compound	case	functional	remark	equilibrium defect charge for any Fermi-level position in the band gap of 4H-SiC [e]
a regular C-C bond near the interface of SiO2 on the polar faces of 4H-SiC (model 4)	1.1 Å into the 4H-SiC from interface 1, the Si face, (0001), of 4H-SiC against SiO2, at a site bonded to 1 C + 3 Si	TASK	one site in one model; shallow levels aren't counted	0.00